Simulation summary

SrY4Ga5 (Cmcm) was studied in r²SCAN+rVV10, where its mass density equals 5.28 g cm⁻³, its formation energy with respect to competing phases equals 21 meV/atom, its energy of cohesion equals 4.15 eV atom⁻¹ and its density of states at the Fermi level equals 0.46 per eV per atom.
HfSnO3 (#148) was studied in r2SCAN meta-GGA, where its modulus of elasticity in shear equals 21 GPa and its E-modulus equals 50 GPa.
Within r2SCAN meta-GGA, Sc2Ti2O5Se2 (#139) is found to have a bulk modulus B_0 of 46 GPa.
Ni3P (Pnma) was studied in r²SCAN+rVV10, where its mass density equals 8.00 g cm⁻³, its formation energy with respect to competing phases equals 23 meV/atom, its energy of cohesion equals 4.99 eV atom⁻¹ and its density of states at the Fermi level equals 0.56 per eV per atom. In the lab, Ni3P (I-4) shows a density of 7.66 g/cm³ (X-ray).
Mg5InAl9Te20 (#82) was studied in r²SCAN+rVV10, where its cell volume per atom equals 32.5 Å³/atom.
Within G0W0@r²SCAN (with r²SCAN's spin-orbit coupling added), HgMo2Te4 (P-3m1) is found to have a calculated direct bandgap E_g,dir (G0W0 with SOC) of 1.25 eV and a calculated energy difference between the lowest direct and fundamental quasiparticle gaps (G₀W₀ including spin–orbit coupling) of 0.05 eV.
CaSiAs2 (#122) was studied in HSE06+D3, where its calculated direct band gap equals 1.75 eV, its calculated band gap with SOC equals 1.33 eV, its mass density equals 4.01 g cm⁻³ and its formation energy with respect to competing phases equals 78 meV/atom.
Sc2Te2S (R-3m) (elements: metals) was studied in r2SCAN meta-GGA (remark: another defect is cheaper), where its lowest energy change on exchanging the positions of two dissimilar atoms equals 5.02 eV.
CdPd7BrF15 (#1) was studied in r²SCAN0, where its net magnetic moment μ equals 0.08 μB per atom.
SiO2 (#230) was studied in r2SCAN meta-GGA, where its bulk modulus B_0 equals 81 GPa. As measured, SiO2 (amorphous) has a bulk modulus of 36 GPa (293 K, vitreous silica aged at 1000 C).
NbMoO4 (#60) was studied in r2SCAN meta-GGA, where its mass density equals 6.21 g cm⁻³, its formation energy with respect to competing phases equals 3 meV/atom and its energy of cohesion equals 6.38 eV atom⁻¹.
Within r2SCAN meta-GGA, NaAlSi2N4 (#7) is found to have a cell volume per atom of 10.5 Å³/atom.
LaY2Ni2CuSi5S (#59) was studied in r2SCAN meta-GGA, where its modulus of elasticity in shear equals 65 GPa and its E-modulus equals 163 GPa.
Within r²SCAN+rVV10, CsCuSnS3 (#11) is found to have a net magnetic moment μ of 0.00 μB per atom.
The (0001) facet of Hf3Zr9O4 (#155) was studied in r2SCAN meta-GGA, where its γ_surf equals 1.93 J/m².
Within r2SCAN meta-GGA, the (102) surface of Ti3W3Re3Pd (P4/mmm) is found to have a γ_surf of 3.05 J/m².